Calculated properties

[PBEsol+D3] Ca₂OTe [P4/nmm]: calculated band gap = 1.79 eV
[GW (G0W0@HSE06)] YGaO2Se [P4mm]: calculated band gap = 3.24 eV
[HSE06] Si₄Ta₄Ti₃Zr [I4mm]: calculated band gap = 0.00 eV
[AM05] orthorhombic GeNi [Pnma], -0.8% biaxial strain in the (010) plane: calculated band gap = 0.00 eV
[HSEsol] Co₂HfSc₃ [Fmm2]: calculated band gap = 0.00 eV
[PBEsol] B₂Cu₂S₃Se [C2]: calculated band gap = 1.45 eV
[rev-vdW-DF2] N₃WY [R3c]: calculated band gap = 1.55 eV
[SCAN0] Ba2SSe [P4/mmm]: calculated band gap = 3.86 eV